Computed values

Task: estimate the PBEsol result for MnFe4Co4Ni (P4mm).
Answer: density 9.018 g/cc, mean NN distance 2.439 Å, cell length a 2.454 Å, cell parameter along the c axis 17.51 Å and average nearest-neighbor distance at the 12-coordinate Co site 2.459 Å

Task: estimate the r²SCAN result for IrRu3 (C2/m).
Answer: density 14.94 g/cc, mean NN distance 2.674 Å, cell length a 8.924 Å, unit cell dimension b 2.689 Å, cell parameter along the c axis 4.661 Å and conventional unit cell angle β 100.0 deg

Task: estimate the r²SCAN result for Hf₄Nb₄Mo (#139).
Answer: density 11.23 g/cc, mean NN distance 2.808 Å, cell length a 10.22 Å, cell parameter along the c axis 3.347 Å and average nearest-neighbor distance at the 14-coordinate Hf site 3.153 Å

Task: estimate the r²SCAN result for Mo₆SnPb (#200) (under biaxial strain of -1.5% in the (001) plane).
Answer: density 11.32 g/cc, mean NN distance 2.589 Å, distance from tin to the closest atom in its first coordination shell 2.820 Å, longest Sn bond length in the first coordination shell 2.872 Å and εzz (z normal to the (001) plane) 1.085 %

Task: estimate the HSE06 result for Tl₄WO₅ (#79).
Answer: density 9.620 g/cc, mean NN distance 2.101 Å, cell length a 9.604 Å, cell parameter along the c axis 4.047 Å and average nearest-neighbor distance at the 5-coordinate Tl site 2.818 Å

Q: What does PBEsol give for Ta₃WSe₆ (#146)?
A: The density is 10.11 g/cc, the mean NN distance is 2.548 Å, the cell length a is 5.991 Å, the cell parameter along the c axis is 19.04 Å and the average nearest-neighbor distance at the 4-coordinate Se site is 2.569 Å.

Q: What does PBEsol give for GeGaF5 (C2/c)?
A: The density is 4.126 g/cc, the mean NN distance is 1.905 Å, the cell length a is 7.752 Å, the unit cell dimension b is 7.051 Å, the cell parameter along the c axis is 7.270 Å and the conventional unit cell angle β is 105.9 deg.

Task: estimate the r2SCAN+D3(BJ) result for Ti₄S₅Se₂Te (#156).
Answer: density 4.209 g/cc, mean NN distance 2.496 Å, cell length a 3.411 Å, cell parameter along the c axis 24.95 Å and average nearest-neighbor distance at the 6-coordinate Ti site 2.514 Å

Q: What does r²SCAN give for FeAu₂In₂ (#164)?
A: The density is 11.15 g/cc, the mean NN distance is 2.774 Å, the cell length a is 4.519 Å, the cell parameter along the c axis is 5.724 Å and the average nearest-neighbor distance at the 6-coordinate Fe site is 2.790 Å.

Task: estimate the PBEsol result for HfTa2Mn3 (I4/mmm) (I4/mmm order with 67% unlike pairs).
Answer: density 13.65 g/cc, mean NN distance 2.638 Å, cell length a 4.323 Å and cell parameter along the c axis 18.36 Å

Q: What does r²SCAN give for Hf₂Pt₂GaBi (#31)?
A: The density is 13.52 g/cc and the mean NN distance is 2.653 Å.

Q: What does PBEsol give for Co₅Pt₂Ni (#160)?
A: The density is 12.96 g/cc, the mean NN distance is 2.469 Å, the cell length a is 2.593 Å, the cell parameter along the c axis is 49.12 Å and the average nearest-neighbor distance at the 12-coordinate Pt site is 2.617 Å.

When ZrS2 (P-3m1) is measured, the density is 3.82 g/cm³ (pycnometry).
Q: What does r2SCAN+D3(BJ) give for ZrS₂ (zirconium(IV) sulfide) (#194)?
A: The density is 3.804 g/cc, the mean NN distance is 2.582 Å, the cell length a is 3.562 Å, the cell parameter along the c axis is 12.34 Å and the average nearest-neighbor distance at the 6-coordinate Zr site is 2.582 Å.

Task: estimate the r²SCAN result for TaV₂Mo₂Si₁₀ (#139).
Answer: density 6.293 g/cc, mean NN distance 2.555 Å, cell length a 3.183 Å, cell parameter along the c axis 39.35 Å and average nearest-neighbor distance at the 10-coordinate Mo site 2.612 Å

Task: estimate the r²SCAN result for HfTi₂Fe₃Rh₃Ga₃ (#44).
Answer: density 9.873 g/cc, mean NN distance 2.563 Å, cell length a 4.236 Å, unit cell dimension b 12.71 Å, cell parameter along the c axis 5.997 Å and average nearest-neighbor distance at the 14-coordinate Rh site 2.767 Å

Task: estimate the r²SCAN result for ZrRuSi (P21/m).
Answer: density 7.580 g/cc, mean NN distance 2.544 Å, cell length a 6.563 Å, unit cell dimension b 3.916 Å, cell parameter along the c axis 11.27 Å and conventional unit cell angle β 90.07 deg

Q: What does PBEsol give for CaLaLiSSe₂ (#63)?
A: The density is 4.376 g/cc, the mean NN distance is 2.612 Å, the cell length a is 4.108 Å, the unit cell dimension b is 12.80 Å, the cell parameter along the c axis is 10.85 Å and the average nearest-neighbor distance at the 4-coordinate Li site is 2.461 Å.

Q: What does r²SCAN give for Cs₂TlAlCl₆ (#225)?
A: The density is 3.790 g/cc, the mean NN distance is 2.702 Å, the cell length a is 10.76 Å and the average nearest-neighbor distance at the 6-coordinate Al site is 2.333 Å.

Task: estimate the PBEsol result for Fe₆InSi (#187).
Answer: density 8.233 g/cc, mean NN distance 2.482 Å, cell length a 5.184 Å, cell parameter along the c axis 4.143 Å and average nearest-neighbor distance at the 12-coordinate In site 2.610 Å

Q: What does PBEsol give for Au₄Ag₃CdIn (#2) (P1̄ site ordering, fraction of unlike pairs = 100%)?
A: The density is 14.11 g/cc, the mean NN distance is 2.887 Å, the cell length a is 5.025 Å, the unit cell dimension b is 7.729 Å and the cell parameter along the c axis is 8.769 Å.

Q: What does PBEsol give for Ag3AuS6 (P1)?
A: The density is 5.942 g/cc, the mean NN distance is 2.358 Å, the cell length a is 5.108 Å, the unit cell dimension b is 6.124 Å, the cell parameter along the c axis is 7.424 Å and the mean distance between the S site and its first-shell neighbors is 2.386 Å.

Q: What does PBEsol give for Fe₄Pt₃Ni₂ (#12)?
A: The density is 13.63 g/cc, the mean NN distance is 2.552 Å, the cell length a is 8.312 Å, the unit cell dimension b is 3.667 Å, the cell parameter along the c axis is 7.822 Å and the conventional unit cell angle β is 108.9 deg.

Q: What does r²SCAN give for Zr₂Nb₂AlGa (#74)?
A: The density is 6.709 g/cc, the mean NN distance is 2.793 Å, the cell length a is 5.485 Å, the unit cell dimension b is 5.486 Å and the cell parameter along the c axis is 30.59 Å.

Q: What does r²SCAN give for Nb₂PtNi (#11)?
A: The density is 11.97 g/cc, the mean NN distance is 2.676 Å, the cell length a is 4.962 Å, the unit cell dimension b is 4.530 Å, the cell parameter along the c axis is 5.439 Å and the conventional unit cell angle β is 93.72 deg.